| compound | space group | case | functional | lattice constant a [Å] | lattice constant b [Å] | lattice constant c [Å] | mean distance from the doped site to its 8 nearest neighbours [Å] | change in volume per atom [%] |
|---|---|---|---|---|---|---|---|---|
| monoclinic PtCu3Sn4 | P2/m, No. 10 | zinc at the copper position (site 3 of 3), doped with 8.33% zinc | DFT (PBE) | 5.213 | 4.248 | 7.209 | 2.763 | 0.833 |